Zr2SSe3 (space group Pmn21), ultrathin sheet, 4 layers; mBEEF (remark: doubtful); conduction band minimum below the vacuum level: 5.3 eV
LaAg2Al2 (space group P4/nmm), (100) surface, 13.2 Å film; r²SCAN+D3(BJ)-ATM; density of electronic states g(E) within roughly 0.2 eV on either side of the Fermi level: 0.656 states/eV per atom